DFT results

formula & case & method & remark & result \\
\hline
sinoite (Si$_2$N$_2$O) & O-on-N antisite next to H in an interstitial position (O$_\text{N}$–H$_\text{i}$), charge -1, spin 1/2, about C1 symmetry, nucleus: Si with 1 O at 1.63 Å and 3 N at 1.73 Å, 4.99 Å from the atom with the most spin & PBEsol on HSE06 geometries & this charge is never the stable one & net spin on the atom (in its Voronoi cell) 0.011 electrons \\
HfCp2Me2 adsorbed on bare monoclinic WO3(001) & molecularly adsorbed at 0.92 per nm² & r²SCAN+rVV10 & at best metastable, as a reacted form is lower in r2SCAN+rVV10 & net Bader charge on the adsorbate 0.16 e; vacuum level shift on adsorption -1.07 eV \\
Al(CH$_3$)Cl* dissociation into AlCl* and CH$_3$* on the Al/Ni-terminated NiAl(110) surface & - & optB88-vdW//rev-vdW-DF2 & the same calculation in rev-vdW-DF2 missed its lab check & activation barrier from the adsorbed reactant 0.78 eV \\
first transition state in the aqueous cleavage of the Ge-O bond of Ge(OH)3-OSi(OH)3 (a cluster model of SiGe's oxide) by HF2⁻ & 3 further explicit waters, etchant at 1 mol/L, associative path; at this point: Ge-F forms & ωB97M-V/SMD//B3LYP-D4 & - & Ge-O Wiberg bond order (bond to the leaving group) 0.73; intrinsic atomic orbital charge on the central Ge 1.77 e; intrinsic atomic orbital charge on the leaving O -0.98 e; Ge-F Wiberg bond order (forming bond) 0.15 \\
amorphous In-Ga-Zn oxide (In:Ga:Zn = 1:3:6) & Zn atom (neighbours O at 1.94, 1.98, 2.09, 2.18 and 2.27 Å; nearest metal Ga at 2.94 Å; 7.83 Å from the defect) at an O vacancy holding one H (charge 0; as H on metal; the missing O was bonded to 1 Ga and 3 Zn; nearest metals Ga at 1.8 Å, Zn at 1.9 Å, Zn at 2.2 Å, Zn at 2.7 Å and Zn at 3.3 Å) & LAK on r²SCAN geometries & a learned potential made the glass; this form is never the stable one in HSE06 & net s spin on the atom (in its PAW sphere) 0.002 electrons; net p spin on the atom (in its PAW sphere) 0.001 electrons; net d spin on the atom (in its PAW sphere) 0.001 electrons \\
OSG (SiCOH) with a Si-CH$_2$-Si to Si-O-Si ratio of 1:3 (Si$_{32}$C$_{16}$O$_{48}$H$_{32}$ cell) & reaction Si-O + NH3 → Si-NH2 + H-O of one molecule with one Si-O bond, at one 1.62 Å bond picked for a low product, with the attacked Si bonded to 4 O, and the leaving O to 2 Si at an angle of 131° to the bond, before the molecule comes & r²SCAN+rVV10 & the glass is a bond-switching model & Bader charge of the attacked Si 3.27 e; Bader charge of the leaving O -1.64 e \\
rutile TiO2 & (110) film strained 50% of the way to the lattice of WO2, space group Imma, the ideal rutile cell's axes a ≤ b & PBEsol & the same calculation in PBEsol on the r2SCAN+rVV10 structure missed its lab check & optical permittivity along a 6.70; optical permittivity along b 6.70; optical permittivity along c 8.46 \\
amorphous InGaZnO4 of low density (5.24 g/cm³) & O atom (bonded to 3 In; to 4 In without the defect; 3.00 Å from the defect) at an O vacancy holding one H (charge -1; as H on metal; the missing O was bonded to 2 In and 1 Ga; nearest metals In at 1.6 Å, In at 2.0 Å, In at 2.9 Å, In at 3.5 Å and Ga at 3.5 Å) & r2SCAN & not checked against measurements; a learned potential made the glass; metals trap two of the electrons, and in HSE06 such forms are almost never as stable as charge +1; without the cell's charged background, about 0.2 eV higher per unit of positive charge; with the core hole its sign may differ & initial-state O 1s binding-energy shift (relative to its element's mean in the defect-free film) -0.35 eV; initial-state O 1s binding-energy shift (relative to the same atom without the defect) -0.35 eV \\
clean (-111)-oriented monoclinic ZrO$_2$ surface & Cl atom (bonded to Hf) of intact adsorbed HfCl4, surface coverage 0.75 nm⁻² & HSE06 ΔSCF on r²SCAN+rVV10 geometries & its lab check passed, but had no case like this; partly dissociated, with a bond stretched by over 18% & core-level Cl 2p3/2 binding energy (from the vacuum level of the adsorbate-free surface, calibrated to one measured line) 203.65 eV \\
adsorbed H$_2$Se on amorphous SiO$_2$ at an OH coverage of 4.1 groups per nm² & molecularly adsorbed at 0.69 per nm² & rev-vdW-DF2//r²SCAN+rVV10 & the same calculation in r2SCAN+rVV10 missed its lab check; one small patch, and a learned potential made the glass; the surface is metastable, as it has a lower form & adsorption energy (negative if bound) -0.49 eV \\
*AlClI$_3$ → *AlI$_3$ + *Cl on the Al/Rh-terminated RhAl(110) facet & - & harmonic transition-state theory on r²SCAN+rVV10//rev-vdW-DF2 & the same calculation in rev-vdW-DF2 missed its lab check on barriers; only an estimate, as no saddle converged; further bonds break past the saddle & log10 of the forward rate constant in s⁻¹ (200 °C) 6.8; log10 of the forward rate constant in s⁻¹ (300 °C) 7.9; log10 of the forward rate constant in s⁻¹ (400 °C) 8.7; log10 of the backward rate constant in s⁻¹ (300 °C, per site at unit coverages) 4.2 \\
alpha-Al$_2$O$_3$ & Mo dopant on an Al site (MoAl), neutral charge state, spin moment 3 μ$_B$, defect density 1×10²⁰ cm⁻³, orientationally averaged & r²SCAN + T-matrix and Boltzmann transport & this method missed its lab check; leaves out scattering by the defect's spin or reorientation & reduction of the lattice thermal conductivity at 300 K 23 %; added thermal resistivity at 300 K 7.5 m K/kW \\
sublimation of crystalline W$_2$Cl$_{10}$ as intact molecules & molecular solid of P-1 symmetry, primitive cell containing 1 formula unit, packing assumed from the corresponding molybdenum compound & rev-vdW-DF2 & this method missed its lab check on differences between like compounds; probably too high, as the crystal has no thermal expansion or disorder; the crystal's vibrations may need more k-points; the crystal's electronic state is unsure & sublimation entropy at 298 K and 1 bar 204 J/(mol K) \\
the gas-phase dissociative electron attachment e⁻ + Si(CF3)Cl2 → Si(CF3)Cl + Cl⁻ & - & PBE0-D3(BJ)//ωB97X-D3(BJ) & not checked against measurements & thermochemical threshold energy at 0 K -0.11 eV \\
reaction Ru(C6H6)(tmm)* → Ru(CH2C(CH)CH2)(C6H6)* + H* on Ru(0001) precovered with 12.6 O per nm² & 1.59 nm² cell, tmm: trimethylenemethane & rev-vdW-DF2 & this method missed its lab check on clean surfaces' barriers; includes a transfer of charge that depends on the cell, and is probably overstated; the barrier may be too low, as DFT didn't follow the whole path & activation barrier from the adsorbed reactant 1.12 eV \\
Au substituting for Ta in amorphous Ta$_{50}$Si$_{20}$N$_{30}$ & mean of the per-site values & r2SCAN & not checked against measurements; a learned potential made the glass; only 1 site gave a value; sites were chosen for an easy hop of the host's atom & barrier to hop into a neighbouring Ta vacancy 1.00 eV; activation energy of the vacancy hop relative to Ta's own (barrier difference less binding) -1.44 eV \\
H/Al(111) with 14.5 H atoms nm⁻² adsorbed on the originally clean surface & 0.83 nm² supercell & r²SCAN+rVV10 & a rebuilt layer, which a real surface needn't reach & mean Bader charge before the modification (lifted surface Al bonded to 4 H of the added atoms) 0.01 e; mean Bader charge after the modification (lifted surface Al bonded to 4 H of the added atoms) 2.29 e; mean length of the intact back bonds to Al before the modification (lifted surface Al bonded to 4 H of the added atoms) 2.820 Å; mean length of the intact back bonds to Al after the modification (lifted surface Al bonded to 4 H of the added atoms) 3.046 Å \\
vacant O site at the 180° domain wall lying in the (010) plane of the polar o-phase (Pca2₁) of HfO$_2$ & with the tetragonal pattern reversed and the polar layers in register, which is locally Pbca, charge +2, defect at (0.25, 0.75, 0.25) of the non-polar parent's cell, 3-fold O site, one defect per 53 Å² of wall, wall moving with oxygen staying in its cation tetrahedron & PBEsol on r²SCAN+rVV10 geometries & not checked against measurements & barrier for the same area of wall without the defect 1.937 eV \\
Cl$_2$/Co(0001), clean surface & coverage 1.19 per nm², reacted: split into 2 × Cl (on Co), 1 Cl-Cl bond opened & vdW-DF2 & - & shortest bond from adsorbate Cl to surface Co 2.43 Å \\
gaseous CoCl3 & name: cobalt trichloride & ωB97M-V without VV10//ωB97X-D3(BJ) & not checked against measurements & mean static electronic polarizability 12.1 Å³ \\
gaseous AlMe2(OH)⁻ & doublet, anion of: hydroxodimethylaluminium & ωB97X-D3(BJ) & the ion is at best metastable & Hirshfeld charge on the Al atom 0.07 e; Hirshfeld charge on each methyl ligand -0.34 e; Hirshfeld charge on the hydroxo ligand -0.36 e; Hirshfeld spin population on the Al atom 0.75; Hirshfeld spin population on each methyl ligand 0.08; Hirshfeld spin population on the hydroxo ligand 0.07 \\
Nb & F in an interstitial position (F$_\text{i}$), in the most stable geometry along its diffusion pathway & PBEsol & this method missed its lab check & relaxation volume 10.9 Å³ \\
reaction Al(CH3CH(CH2)CH3)(CH3CH(CH3)O)* → Al(CH3CH(CH3)O)* + CH3CH(CH2)CH3* on Al-terminated Al3Ti(110) & - & optB88-vdW//rev-vdW-DF2 & this method puts whole depositions too far uphill & reaction energy (each species adsorbed separately) 1.03 eV \\
surface reaction N$_2$H$_4$(ads) + F(ads) → NH$_2$NH(ads) + HF(ads) on N-terminated ε-TaN(10-11) & - & harmonic transition-state theory on RPBE//rev-vdW-DF2 & a reactant or product has no intact minimum & log10 of the forward rate constant in s⁻¹ (200 °C, per site at unit coverages) -2.5; log10 of the forward rate constant in s⁻¹ (300 °C, per site at unit coverages) 0.5; log10 of the forward rate constant in s⁻¹ (400 °C, per site at unit coverages) 2.6 \\
non-crystalline In–Ga–Zn oxide with [In]:[Ga]:[Zn] = 1:2:1 & Ga atom (with a share of the trapped electrons; neighbours O at 1.87, 1.87 and 1.91 Å; nearest metal In at 2.67 Å; 1.76 Å from the defect) at an O vacancy (charge 0; the missing O was bonded to 1 In, 2 Ga and 1 Zn; nearest metals In at 1.4 Å, Ga at 1.8 Å, Zn at 2.5 Å, Ga at 2.5 Å and Ga at 3.5 Å) & LAK on r²SCAN geometries & such values missed their lab check; a learned potential made the glass & quadrupole coupling C_Q of ⁷¹Ga 14.4 MHz; field-gradient asymmetry η 0.81 \\
clean TiN(100) slab & surface Ti atom (bonded to H and 5 N; 0.1 Å below the adsorbate-free surface's top heavy atom; one of 2 alike) beside intact adsorbed SiH4, surface coverage 0.86 nm⁻² & r²SCAN on r²SCAN+rVV10 geometries & - & Bader charge of Ti (ground state) 1.83 e; Bader charge of Ti (with the core hole, counting its charge) 1.45 e \\
the aqueous conversion of [WO(HO2)(O2)2(H2O)]⁻ (pentagonal bipyramidal, singlet, ligand bound by 5 O, protonated at O) to [WO(H2O2)(O2)2(OH)]⁻ (pentagonal bipyramidal, singlet, ligand bound by 4 O and 1 OH, protonated at O and coordinated O) & balanced by liquid water; ligand, in any protonation state: peroxide & ωB97M-V/SMD//B3LYP-D4 with 12 explicit outer waters and a learned potential's vibrations & not checked against measurements; unsure by about 10 kJ/mol & standard Gibbs energy change at 25 °C 8.0 kJ/mol \\
Ge & N substitutional (NGe), at the measured lattice, charge 0, spin 1/2, about C3v symmetry, nucleus: Ge with 1 N at 2.12 Å and 3 Ge at 2.49 to 2.50 Å, with the most spin, mean of 3 alike & HSE06 & probably depends on the cell's size; sensitive to the k-mesh; the isotropic part lacks core polarization & principal ⁷³Ge hyperfine value (smallest in size) -56.4 MHz; principal ⁷³Ge hyperfine value (middle in size) -56.5 MHz; principal ⁷³Ge hyperfine value (largest in size) -65.8 MHz \\
interstitial carbon impurity at the 61.9° asymmetrical (1 -5 5)/(-7 -1 1) boundary (Σ = 17) in CoSi$_2$ (fluorite structure) & site 1 of 107, sorted from most to least stable with an ML potential, 0.99 solute atoms nm⁻² & LAK + Landauer transport & the same calculation in r2SCAN missed its lab check on pure metals' clean boundaries; may depend on the cell's size; may not be converged & specific resistance added to the clean boundary's -0.65 fΩ m²; specific resistance 2.44 fΩ m²; mean electron reflection probability (incident from the (1 -5 5) grain) 66.0 %; mean electron reflection probability (incident from the (-7 -1 1) grain) 65.6 %; Landauer conductance per area 0.2702 ×10¹⁵ S/m² \\
gas-phase reaction IrCl(CO)$_3$ + HCOOH → Ir(HCOO)(CO)$_3$ + HCl & - & collision-limit rate theory on ωB97M-V//ωB97X-D3(BJ) & this method missed its lab check on rates; no saddle was found, and the real rate may be far lower; a second search found a slower path, over a saddle & log10 of an upper bound on the reaction probability per collision (100 °C, high-pressure limit) -7.3; log10 of an upper bound on the reaction probability per collision (200 °C, high-pressure limit) -6.0; log10 of an upper bound on the reaction probability per collision (300 °C, high-pressure limit) -5.2; log10 of an upper bound on the reaction probability per collision (400 °C, high-pressure limit) -4.6 \\
unimolecular decomposition of isolated PdS⁺ to Pd and S⁺ & - & ωB97M-V//ωB97X-D3(BJ) & not checked against measurements & dissociation energy at 0 K 4.28 eV \\
non-crystalline In–Ga–Zn oxide with [In]:[Ga]:[Zn] = 3:1:2 & O atom (of a hydroxyl; neighbours Zn at 1.99 Å (which has 4 O), Zn at 2.04 Å (3 O), In at 2.40 Å (6 O); H at 0.995 Å; 1.0 Å from the defect) at interstitial H (charge -1; as a hydroxyl; nearest metals Zn at 2.4 Å, Zn at 2.4 Å, Zn at 2.5 Å, In at 2.8 Å and In at 2.9 Å) & HSE06 ΔSCF on r²SCAN geometries & a learned potential made the glass; metals trap two of the electrons, and in HSE06 such forms are almost never as stable as charge +1; without the cell's charged background, about 0.2 eV higher per unit of positive charge & core-level O 1s binding-energy shift (relative to its element's mean in the defect-free film) 0.78 eV \\